DFT results

We ran DFT (LDA) on triclinic ordered Sn0.5Ge2.5C (P1, No. 1) and found that its DOS within ~0.4 eV of EF is 0.064 states/eV per atom. When rhombohedral SrAgBi (R-3m, No. 166) is calculated with hybrid DFT (HSE06), the theoretical bandgap energy is 0.00 eV. We ran DFT (PBEsol) on a (11-20)-oriented surface of rhombohedral La3ZnN (R-3c, No. 167) (14.1 Å film) and found that its DOS within ~0.2 eV of EF is 0.864 states/eV per atom. We ran DFT (LDA) on a (110)-oriented surface of tetragonal Sr4Mg3 (I4/mmm, No. 139) (8.6 Å film) and found that its work function is 2.91 eV. We ran hybrid DFT (HSE06) on Ge_{Ga} (site 1 of 3) in monoclinic In3Ga3Al2Sb8 (Cm, No. 8) (1 in 9) and found that its theoretical energy gap between occupied and unoccupied states is 0.000 eV. We ran r2SCAN+rVV10 on the (11-20) surface of CoAg2Cu (R3m) (8.1 Å film) and found that its theoretical bandgap energy is 0.00 eV. We ran HISS on hexagonal La2Rh3Ge (P63/mmc, No. 194) and found that its DOS within ~0.4 eV of EF is 0.516 states/eV per atom. When the (100) surface of La2SbTe3 (P4/nmm) (4.4 Å film) is calculated with DFT (r2SCAN), the work function is 5.32 eV. When a (110)-oriented surface of tetragonal In2SbBi (I-42d, No. 122) (9.4 Å film) is calculated with hybrid DFT (HSE06), the theoretical bandgap energy is 0.90 eV. We ran HSEsol on P_{O} (site 3 of 3) in triclinic copper titanate (P-1, No. 2) (1 in 18) and found that its theoretical energy gap between occupied and unoccupied states is 1.194 eV, its net magnetic moment of the simulation cell (spin only) is 1 Bohr magnetons and its max. atomic spin moment ms is 0.726 Bohr magnetons. We ran hybrid DFT (HSE06) on a neutral Ti-on-Al antisite (next to 8 Al, 2 Ti and 2 W) in TiNb2WAl12 (Cmm2) (48-atom cell, from the pure elements) (remark: doubtful: it includes the strain energy of another functional's geometry) and found that its formation enthalpy is 0.68 eV. We ran DFT (PBEsol) on a (110) film of CaYPt2 (about 10 Å thick (on the ordered crystal's own axes), with Sc for the outermost Ca) and found that its DOS within ~0.2 eV of EF is 0.559 states/eV per atom. When monoclinic Al2In3NAs3Sb (Cm, No. 8) is calculated with DFT (PBEsol), the enthalpy of formation is -0.23 eV/atom. We ran hybrid DFT (HSE06) on Bi_{As} (6-fold site) in hexagonal La2PtAs2 (P63/mmc, No. 194) (1 in 12) and found that its DOS within ~0.4 eV of EF is 0.121 states/eV per atom. We ran DFT (PBEsol) on a (100)-oriented surface of orthorhombic Fe2Pd6Cu (Fmmm, No. 69) (7.8 Å film) and found that its average nearest-neighbor distance is 2.533 Å, its slab thickness between the outermost nuclei is 5.820 Å and its minimum interatomic distance is 2.502 Å. We ran DFT (PBEsol) on a (101)-oriented surface of tetragonal cobalt digermanide (I4/mcm, No. 140) (9.4 Å film) and found that its DOS within ~0.2 eV of EF is 0.626 states/eV per atom.